{"formula": "SiHCl3 adsorbed on Ir(111), with a quarter layer of O in fcc hollows (2×2)", "case": "coverage 0.98 per nm², intact", "xc": "r2SCAN+rVV10", "remark": "not checked against measurements; partly dissociated, with a bond stretched by over 18%; at best metastable, as a reacted form is lower in r2SCAN+rVV10", "energy of adsorption, negative when adsorption is favorable [eV]": -1.23}
{"formula": "AlN(0001), with three F for every four top Al atoms", "case": "reaction AlCl2* + F* + SiCl4(g) → AlCl3* + SiFCl3(g) at a top Al atom (originally bonded to 3 N and 3 F), 1.33 nm² cell", "xc": "r2SCAN+rVV10", "remark": "not checked against measurements; the polar slab has an unscreened field", "ligand-uptake reaction energy [eV]": -0.50}